Simulation summary

bare W(110) surface relative to amorphous SiO2 with 4.1 OH nm⁻², initial uptake of (cyclopentadienyl)tris(dimethylamido)hafnium after the inhibitor (dimethylamino)trimethylsilane (100 Pa; a layer with a one-molecule gap in each cell wherever it stays), precursor at 10 Pa / transition-state theory on r2SCAN+rVV10 (no better than guessing on published processes) (remark: this method missed its lab check on sticking probabilities; first steps on ideal surfaces, not a film's selectivity; one patch of a glass that a learned potential made; the slab has a lower form; this approach missed its lab check on selectivity; uptake on SiO2 is rough; uptake on W(110) may be too high) / log10 of the uptake rate on W(110) over that on SiO2 (150 °C) 1.5 / log10 of the uptake rate on W(110) over that on SiO2 (250 °C) 2.7